Calculated properties

DFT-r2SCAN gives oxygen vacancy in 3:1:1 amorphous In-Ga-Zn oxide (In:Ga:Zn cation ratio) (mean over samples, Fermi level at the conduction band minimum, against ½O2) (remark: a learned potential made the glass; not checked against measurements) a formation energy at the most stable site in charge state +2 of 1.48 eV and a formation energy at the most stable site in charge state 0 of 2.61 eV. transition-state theory on optB88-vdW//r2SCAN+rVV10 gives the reaction Ru(C6H6)(chd) → Ru(chd)* + C6H6* (and then C6H6 leaves to the gas; Ru(C6H6)(chd) = (benzene)(1,3-cyclohexadiene)ruthenium) on clean TiN(100) surface (1.16 nm² cell, gas at 10 Pa) (remark: r2SCAN+rVV10 missed its lab check on sticking probabilities; a higher saddle may lie on the way; an upper limit; the adsorbed molecule has a nearly broken bond) a log₁₀ of the net reaction rate per surface site (s⁻¹) at 150 °C, side reactions ignored of 4.2, a log₁₀ of the net reaction rate per surface site (s⁻¹) at 250 °C, side reactions ignored of 4.2, a log₁₀ of the net reaction rate per surface site (s⁻¹) at 350 °C, side reactions ignored of 4.1 and a log₁₀ of the net reaction rate per surface site (s⁻¹) at 450 °C, side reactions ignored of 4.1. rev-vdW-DF2//r2SCAN+rVV10 gives the reaction Hf(NMe2)4 → Hf(NMe2)3* + NMe2* (Hf(NMe2)4 = tetrakis(dimethylamido)hafnium) on amorphous WO3 slab with a surface OH density of 4.1 per nm², modeling the native oxide on tungsten (1.46 nm² cell) (remark: not checked against measurements; one patch of a glass that a learned potential made) a final-state energy with products adsorbed, relative to reactants at infinite separation of -1.84 eV. rev-vdW-DF2//r2SCAN+rVV10 gives the reaction HfCp(OMe)3 → Hf(C5H5)(OMe)2* + OMe* (HfCp(OMe)3 = (cyclopentadienyl)trimethoxohafnium) at a full inhibitor layer of (dimethylamino)trimethylsilane (bound by SiMe3(NMe2) → SiC5H14N* + ½ H2; 1.9 per nm²) on clean (0001) surface of ruthenium (1.57 nm² cell) (remark: not checked against measurements; the inhibitors move aside, over an unknown barrier) a final-state energy with products adsorbed, relative to reactants at infinite separation of -0.04 eV. HISS + one-dimensional multiphonon theory with HSE06 coupling predicts that the Ru_Ga defect in zincblende GaAs (F-43m) (net spin 1 μB at charge 0 and 2 μB at charge -1) (remark: the spin is unsure; from an extrapolated curve; depends on where the coupling is taken; such values missed their lab check badly, and real capture can be far faster) has a σ_n (direct multiphonon, 300 K, q = 0) of 2e-22 cm². RPBE//rev-vdW-DF2 predicts that MoCl4 adsorbed on Mo(321) (remark: the same calculation in rev-vdW-DF2 missed its lab check on binding energies; some starts fell apart, so it may be short-lived) has a G_ads (harmonic), 10 Pa, 200 °C of -2.45 eV, a G_ads (harmonic), 10 Pa, 300 °C of -2.17 eV and a G_ads (harmonic), 10 Pa, 400 °C of -1.89 eV. rev-vdW-DF2 gives the band of the O-H stretch of hydrogen-bonded OH bonded to two Ga (the 4th highest in wavenumber of 4 such; 2 modes per cell) on hydroxylated β-Ga2O3(010), with 5.8 terminal OH and 5.8 bridging OH per nm² (1.4 nm² cell) an average interatomic distance in the bonds that stretch of 1.027 Å. r2SCAN-D4//ωB97X-D3(BJ) gives the electron-induced dipolar dissociation of gaseous ZrFCl into F⁻ and ZrCl⁺ (remark: not checked against measurements) a thermochemical threshold at 0 K of 10.14 eV. r2SCAN-D4//ωB97X-D3(BJ) gives the gas-phase ion-pair formation e⁻ + SnCl2(NMe2)2 → SnCl(NMe2)2⁺ + Cl⁻ + e⁻ (remark: not checked against measurements; a ground state's spin is unsure) a thermochemical threshold at 0 K of 7.05 eV. CCSD(T)//ωB97X-D3(BJ) predicts that gaseous SiMe(CF3) (name: methyl(trifluoromethyl)silicon) has an AEA of 1.38 eV. ωB97X-D3(BJ) predicts that gaseous TaCl2Br2⁻ (triplet, anion of: dibromodichlorotantalum) has a centre-to-ligand Ta–Cl distance of 2.365 Å, a centre-to-ligand Ta–Br distance of 2.515 Å, a Br-Ta-Br bond angle of 108 degrees, a smallest Br–Ta–Cl bond angle of 109 degrees, a widest angle at tantalum between Ta–Br and Ta–Cl bonds of 110 degrees and a Cl-Ta-Cl bond angle of 111 degrees. r2SCAN + Boltzmann transport with a constant mean free path gives PbCa3 (Pm-3m) (r2SCAN structure) (remark: this method missed its lab check; its Fermi surface is small, so slight doping could change this greatly; it has a gap, or nearly one, in some functional, so may be no metal; the lattice has imaginary phonons at 295 K in one or more functionals; the bands' parts of the mean Hall coefficient nearly cancel, so unequal scattering could change even its sign) an apparent Hall density at T = 295 K based on the magnitude of the average R_H of 0.0356 ×10²² cm⁻³ and a Hall mobility per nm of mean free path at 295 K of 3.14 cm2/V·s. ωB97M-V//ωB97X-D3(BJ) predicts that the gas-phase dissociation C2H5Cl⁻ (in loosely held pieces) → CH2Cl + CH3⁻ (parent molecule: chloroethane) (remark: not checked against measurements) has an E_diss at 0 K of 3.90 eV. ωB97M-V//ωB97X-D3(BJ) predicts that the gas-phase dissociation CH2=CHCN⁻ → C2H3 + CN⁻ (parent molecule: acrylonitrile) (remark: not checked against measurements; more diffuse functions might bind the anion more; the ion is at best metastable; a dipole-bound anion wouldn't show in this basis) has an E_diss at 0 K of 1.70 eV. DFT (LDA) gives TiO2 in the rutile structure with Sc on 2 of the Ti sites and 1 O site left vacant in 8 formula units (lowest arrangement found, (110) film at -2% biaxial strain, space group Imm2, the ideal rutile cell's axes a ≤ b, single domain at 0 K and fixed strain) (remark: the same calculation in r2SCAN+rVV10 missed its lab check; for one orientation of the dopants; undoped rutile TiO2 comes out much too soft) a minimum eigenvalue of the total (electronic + ionic) dielectric tensor of 17.8, a middle principal value of the diagonalised static permittivity tensor of 31.4 and a static dielectric constant κ along the highest-permittivity principal axis of 33.4. binary-encounter-Bethe (BEB) theory on Hartree-Fock orbitals with an ωB97M-V threshold gives gaseous SnH(OMe)3 (name: hydridotrimethoxotin) (remark: not checked against measurements) a Maxwellian electron-impact ionization rate coefficient at T_e = 2 eV of 2.1e-16 m³/s, a Maxwellian electron-impact ionization rate coefficient at T_e = 3 eV of 2e-15 m³/s, a Maxwellian electron-impact ionization rate coefficient at T_e = 5 eV of 1.6e-14 m³/s and a Maxwellian electron-impact ionization rate coefficient at T_e = 10 eV of 9.5e-14 m³/s.